Simulation summary

Formula  Case  Functional  Remark  Result
RuAl (CsCl prototype), Σ3 (112)[11̄0] symmetric tilt grain boundary, Mn on Al site  most stable solute configuration, Γ = 1/0.87 atoms/nm²  DFT-r2SCAN  the host has moments that may be an artifact  distance from the Mn solute to the nearest Ru atom 2.53 Å; distance from the Mn solute to the nearest Al atom 2.99 Å; q_Bader of the Mn solute 0.69 e; Hirshfeld magnetic moment of the Mn solute 3.01 Bohr magnetons; volume of the Voronoi polyhedron around the Mn solute 13.5 Å^3
Mn segregated to the coincidence interface between Ru(0001) and Ta-terminated TaN(0001) in the WC structure  most energetically favourable site, 1 impurity atom per 1.01 nm², cell matching 16:13, misorientation 13.9°, strain on TaN 2.2%/2.2%  DFT-r2SCAN  an idealized interface, with no sites tried inside the TaN  distance from the Mn solute to the nearest Ru atom 2.63 Å; q_Bader of the Mn solute 0.71 e; Hirshfeld magnetic moment of the Mn solute 3.22 Bohr magnetons; volume of the Voronoi polyhedron around the Mn solute 13.7 Å^3